{"compound": "Cd2Zn3S4Se", "space_group": "I-4m2", "method": "DFT (PBEsol)", "remark": "doubtful", "low-frequency dielectric constant": 9.9}
{"compound": "RbLiTiF₆", "space_group": "P312", "method": "r2SCAN meta-GGA", "low-frequency dielectric constant": 5.9}
{"compound": "GaAl₃P₃As", "space_group": "P3m1", "method": "DFT (PBEsol)", "low-frequency dielectric constant": 11.4}
{"compound": "Cs2Rb2BeP2", "space_group": "R-3m", "method": "DFT (PBEsol)", "remark": "doubtful", "low-frequency dielectric constant": 9.2}
{"compound": "KNa₄CuO₂Se", "space_group": "P4/mmm", "system": "uniaxial strain ε = +1.5% along [001]", "method": "DFT (PBEsol)", "low-frequency dielectric constant": 8.4}
{"compound": "Ag₂B₂SSe₃", "space_group": "C2", "method": "DFT (PBEsol)", "low-frequency dielectric constant": 11.2}
{"compound": "CsRbTe", "space_group": "F4̄3m", "method": "r2SCAN meta-GGA", "low-frequency dielectric constant": 5.8}
{"compound": "Sc₂S₃", "space_group": "C2/m", "system": "under uniaxial strain of -2.25% in the [010] direction, other dimensions fixed", "method": "DFT (PBEsol)", "remark": "doubtful", "low-frequency dielectric constant": 20.3}